SrCaMgH6 in P3m1, 1 + 1 superlattice; DFT (PBEsol); harmonic average of the effective mass of holes over crystal directions 0.412 mₑ; isotropic shear modulus μ (Hill approximation) 41.23 GPa; Young's modulus (Voigt–Reuss–Hill average) 97.38 GPa; frequency of the highest optical mode at Γ in the computed cell 1339 cm⁻¹; polycrystalline Poisson's ratio ν (Hill average) 0.181; polycrystalline P-wave velocity 6.296 km/s
Cs2AuCuTeSe in C2/m, No. 12, 2/2 superlattice; r2SCAN meta-GGA (remark: doubtful); harmonic average of the effective mass of holes over crystal directions 0.476 mₑ
MgCdZnHgSe4 in Pmm2, 1 + 1 superlattice; GLLB-SC; harmonic average of the effective mass of holes over crystal directions 0.307 mₑ
K2CeI5Br in Cm, No. 8; r2SCAN meta-GGA (remark: doubtful); harmonic average of the effective mass of holes over crystal directions 1.327 mₑ